Computed values

1. C14H19N in No. 2: r²SCAN+rVV10 electron effective mass along [100] 2.0 m0, electron effective mass at 17° from the normal to the ac plane 22 m0, effective mass mn* for electrons 19° away from the c axis 34 m0
2. Ge5Te4S in No. 44: r²SCAN+rVV10 electron effective mass along [100] 0.30 m0, electron effective mass along the b axis 0.44 m0, me* along c 0.45 m0
3. CuSn(BO3)2 in No. 2: r²SCAN electron m* at 2° relative to [01−1] 18 m0, electron m* at 13° relative to [111] 23 m0
4. KZn2Br5 in P21/m: r²SCAN+rVV10 electron effective mass along the b axis 0.32 m0, effective mass mn* for electrons 15° away from the c axis 0.33 m0, me* at 15° from the (100) plane normal 0.37 m0